Calculated properties

Compound & Case & Functional & Zero-point correction to the barrier height measured from the adsorbed reactants [eV] & ZPE(TS) − ZPE(separated reactants) [eV] & ZPE correction to the pre-reaction adsorption energy [eV] & Zero-point vibrational energy (ZPVE) correction to the energy of reaction, from separated reactants to separated products [eV] \\
\hline
SiO₂(101) (α-cristobalite, 4.9 single silanols/nm²) & reaction O-WF5* + iPrOH → O-WF4(OiPr)* + HF (co-reactant's ligand exchange; following O-H* + WF6 → O-WF5* + HF; the grafted W is bonded to one O of the surface), 1.63 nm² surface cell & r2SCAN+rVV10 & -0.09 & -0.03 & 0.06 & -0.06 \\